Computed values

Hf2Te3OCl4 [Cm] / HSE06+D3 / average distance from the O site to its 3 nearest neighbors: 2.250 angstrom
Al$_4$Te$_3$O$_3$ [Cm] / hybrid DFT (HSE06) / average distance from the O site to its 3 nearest neighbors: 1.857 angstrom
MnGeO4 [C2/m] / r2SCAN+rVV10 / average distance from the O site to its 3 nearest neighbors: 1.904 angstrom
NbMn2O6 [C2/m] / rVV10 / average distance from the O site to its 3 nearest neighbors: 1.983 angstrom
Sn8TeO7 [Cm] / r2SCAN+rVV10 / average distance from the O site to its 3 nearest neighbors: 2.131 angstrom